Computed values

crystal & theory & remark & result \\
\hline
AlN(10−10) (wurtzite type) with a Ga(010) overlayer & r2SCAN+rVV10 & this method failed its lab check & work of separation 1.86 J/m²; work of adhesion (capped at twice the metal surface energy) 1.86 J/m²; contact angle (CA) 66 ° \\
Nd(0001) on a NiGe(001) substrate & r2SCAN+rVV10 & - & work of separation 2.97 J/m²; d_min (film–substrate) 2.66 angstrom; junction contact potential -1.25 eV \\